Computed values

1. H-covered Si(001)-2×1, reaction Si2H6(g) + H* → SiH3* + SiH4(g) (exchange with a surface group; the molecule's Si atom gives one of its own H atoms to the leaving group, and takes the surface's) at a surface Si atom, 2.36 nm² cell: HSE06-D3(BJ)//r2SCAN+rVV10 (remark: not checked against measurements) adsorption energy before reaction (negative if bound) -0.53 eV, reaction energy (from the separated reactants to the separated products) -0.39 eV, reaction energy (from the separated reactants to the adsorbed products, before desorption) -0.59 eV, desorption energy of the gaseous product 0.20 eV